ωB97M-V//ωB97X-D3(BJ) predicts that gaseous SbCl2Br (name: bromodichloroantimony) (remark: not checked against measurements) has a vertical ionization energy of 10.35 eV, an adiabatic ionization energy of 10.08 eV, a vertical electron affinity of 0.53 eV, an adiabatic electron affinity of 1.95 eV and an anion vertical detachment energy of 3.76 eV.